Simulation summary

crystal; symmetry; system; observed; method; remark; calculated Eg [eV]
Se2 Sn1 Zn1; R-3m; -; -; rev-vdW-DF2; doubtful: the gap is so narrow that the bands may be crossed or inverted; 0.08
S4 Se4 Sn3 Ti1; C2/m; uniaxially strained by -1.2% along [001]; -; DFT-r2SCAN; -; 0.18
cubic gallium monophosphide; -; -; band gap 2.35 eV; DFT-HSE06; -; 2.26
Cl8 Sc1 Ta1; P2; +2% isotropic strain within the (001) plane; -; DFT-HSE06; -; 3.15